First-principles data

r²SCAN+SOC gives a Ru dopant on a Nb site ($\mathrm{Ru_{Nb}}$) in A15 Nb$_3$Pt (Pm-3n) (1 out of 24) a density of electronic states g(E) within roughly 0.4 eV on either side of the Fermi level of 0.985 states/eV per atom. r2SCAN meta-GGA gives Ag2 La3 Zn1 (P4/mmm) a computed E$_{gap}$ of 0.00 eV. DFT (PBEsol) gives Pt4 Si4 Ti3 (Immm) a polycrystalline shear wave velocity of 2.806 km/s and a Debye temperature from elastic constants of 379.8 K. DFT (PBEsol) predicts that Ca substituting for Ho in HoIn3 (Pm-3m) (1 in 8) has a substitutional energy of 0.43 eV. r2SCAN meta-GGA gives a neutral vacant Ir site ($\mathrm{Va_{Ir}}$) (site 3 of 3) in Ca2 Ir4 P3 Zn1 (P-4m2) (supercell size: 30 atoms) an average outward displacement of the defect's nearest neighbors of -0.178 Å and a maximum displacement of a host atom from its unrelaxed position of 0.585 Å. OFR2 predicts that the (110) facet of F1 O4 Rb3 (I4/mmm) (11.4 Å slab) (remark: doubtful: it includes the strain energy of another functional's geometry) has a surface energy per unit area of 0.18 J/m². DFT (PBEsol) predicts that a neutral Se vacancy (site 6 of 7) in CdZn6Se7 (R3m) (42-atom cell, from the pure elements) has a defect formation enthalpy ΔH$_f$ of 3.49 eV. r2SCAN meta-GGA gives Al3 Cu1 La3 Si2 (P-62m) a lattice constant a of 7.231 Å, a c-axis length of 4.391 Å, a theoretical density of 5.156 g cm⁻³, a mean nearest-neighbour distance of 2.835 Å and an average nearest-neighbor distance around Cu (CN = 9) of 2.805 Å.